formula; symmetry; functional; heat of formation [eV per atom]
MnGa2Al6; P-62c; BEEF-vdW; 0.00